MgYAu₂ in P4/mmm, No. 123 was studied in PET-OMAD-S (machine-learned potential), where its VRH shear modulus G equals 30.75 GPa, its Young's modulus (Voigt–Reuss–Hill average) equals 82.04 GPa, its energy relative to the P63/mmc phase equals 65.70 meV per atom, its νH equals 0.334, its longitudinal wave velocity of the polycrystalline aggregate equals 3.411 km/s and its speed of sound (shear waves, polycrystal) equals 1.703 km/s. Within MACE-MPA-0 (machine-learned potential), V₃Cr₄ in R3̄, No. 148 is found to have a VRH shear modulus G of 94.69 GPa, a Young's modulus (Voigt–Reuss–Hill average) of 252.0 GPa, a single-crystal elastic constant C11 of 365.9 GPa, a single-crystal elastic constant C12 of 172.5 GPa, a single-crystal elastic constant C13 of 205.2 GPa and a single-crystal elastic constant C33 of 335.3 GPa. Mo₂Ni₇ in C2/m, No. 12 was studied in SevenNet-l3i5 (machine-learned potential), where its VRH shear modulus G equals 61.15 GPa, its Young's modulus (Voigt–Reuss–Hill average) equals 166.9 GPa, its νH equals 0.365, its longitudinal wave velocity of the polycrystalline aggregate equals 5.502 km/s, its speed of sound (shear waves, polycrystal) equals 2.540 km/s and its Debye temperature (elastic) equals 374.9 K. FeNiZn₄Cd₂ in P4/mmm, No. 123 was studied in MACE-MPA-0 (machine-learned potential), where its VRH shear modulus G equals 37.03 GPa, its Young's modulus (Voigt–Reuss–Hill average) equals 98.59 GPa, its single-crystal elastic constant C11 equals 161.8 GPa, its single-crystal elastic constant C12 equals 48.80 GPa, its single-crystal elastic constant C13 equals 82.05 GPa and its single-crystal elastic constant C33 equals 127.0 GPa.